First-principles data

transition-state theory on rev-vdW-DF2//r2SCAN+rVV10 (no better than guessing on published processes) predicts that the initial uptake of TiCl4 with no inhibitor on clean TiN(100) versus amorphous HfO₂ with a surface OH density of 6.7 per nm² (precursor gas at 10 Pa) (remark: this method missed its lab check on sticking probabilities; first steps on ideal surfaces, not a film's selectivity; one patch of a glass that a learned potential made; this approach missed its lab check on selectivity; uptake on HfO2 may be too high; uptake on TiN(100) may be too high) has an orders of magnitude in uptake-rate ratio, TiN(100) over HfO₂, at 150 °C of 0.0, an orders of magnitude in uptake-rate ratio, TiN(100) over HfO₂, at 250 °C of 0.0 and an orders of magnitude in uptake-rate ratio, TiN(100) over HfO₂, at 350 °C of 0.0.